First-principles data

crystal; symmetry; functional; mean distance between the Cd site and its first-shell neighbors [Å]
MgCd₄S₃Se₂; Cm, no. 8; DFT-PBE; 2.794